Simulation summary

HSE06 run on BaSn2P2 (space group No. 166) finished: calculated min. direct gap = 0.19 eV, calculated SOC-corrected band gap = 0.15 eV
HSE06 run on wurtzite beryllium telluride (space group No. 186) finished: calculated min. direct gap = 3.53 eV, calculated SOC-corrected band gap = 2.59 eV; vs lab value: BeTe (F-43m): smallest direct gap = 4.1 eV (298 K); BeTe (zinc blende, F-43m): band gap = 2.8 eV (300 K, indirect, optical reflection)
HSE06 run on ordered Cs0.125K0.875Si (space group No. 205) finished: calculated min. direct gap = 2.26 eV, calculated SOC-corrected band gap = 2.24 eV
HSE06 run on SrBe4O5 (space group Pmn21) finished: calculated min. direct gap = 4.97 eV
HSE06 run on NiAs-type BaO (space group P63/mmc) finished: calculated min. direct gap = 3.84 eV; vs lab value: BaO (NaCl type, Fm-3m): smallest direct gap = 3.98 eV (single crystal, 2 K, direct gap at X point)
HSE06 run on Zn4PS2I (space group I-4) finished: calculated min. direct gap = 2.70 eV, calculated SOC-corrected band gap = 2.64 eV, density = 4.43 g/cc, ΔE vs. competing phases = 38 meV per atom
HSE06 run on LiBaP (space group P63/mmc) finished: calculated min. direct gap = 1.68 eV, calculated SOC-corrected band gap = 1.64 eV, density = 3.82 g/cc, ΔE vs. competing phases = -41 meV per atom
HSE06 run on Lu2MgAl4HfO12 (space group No. 6) finished: calculated min. direct gap = 7.14 eV, density = 7.37 g/cc, ΔE vs. competing phases = 62 meV per atom
HSE06 run on W2As4S7 (space group No. 146) finished: calculated min. direct gap = 2.17 eV
HSE06 run on MgRu3Si4 (space group No. 2) finished: calculated min. direct gap = 0.51 eV, calculated SOC-corrected band gap = 0.51 eV
HSE06+D3 run on Rb2BeZnAs2 (space group No. 49) finished: calculated min. direct gap = 1.01 eV, calculated SOC-corrected band gap = 0.85 eV, density = 4.84 g/cc, ΔE vs. competing phases = 38 meV per atom
HSE06 run on As2P2S7 (space group P21/c) finished: calculated min. direct gap = 3.40 eV, calculated SOC-corrected band gap = 3.27 eV
HSE06 run on CsNiV3O9 (space group P-6c2) finished: calculated min. direct gap = 3.93 eV
HSE06 run on Ca12Be17O29 (space group No. 216) finished: calculated min. direct gap = 5.06 eV
HSE06 run on HfRuTe (space group No. 216) finished: calculated min. direct gap = 0.83 eV, calculated SOC-corrected band gap = 0.82 eV
r²SCAN run on Bi12HfO20 (space group No. 197) finished: calculated min. direct gap = 3.21 eV